Computed values

formula & case & theory & remark & result \\
\hline
Ga substituting for Al near the a-Al2O3/a-InGa3Zn2O8 interface & distance to interface 2 = 2.0 Å, in a-Al2O3, O coordination number 4 & HSE06 & one site in one model; the glass itself may hold the carrier; this method missed its lab check & (+1/0) charge transition level above the a-InGa3Zn2O8 VBM 0.95 eV; (+1/0) charge transition level below the CBM of amorphous InGa3Zn2O8 1.91 eV; (+1/0) charge transition level above the a-Al2O3 VBM 0.61 eV; (+1/0) charge transition level below the CBM of amorphous Al2O3 4.83 eV \\
C on O's site near the interface of amorphous HfO2 on amorphous InGa3Zn2O8 & 0.1 Å into the amorphous HfO2 from interface 1 & HISS & one site in one model; one charge is only metastable; includes a wider rearrangement of the stack; the same calculation in HSE06 missed its lab check & (+6/+4) charge transition level above the a-InGa3Zn2O8 VBM 4.10 eV; (+1/0) charge transition level above the a-InGa3Zn2O8 VBM 4.55 eV; (0/-1) charge transition level above the a-InGa3Zn2O8 VBM 4.34 eV \\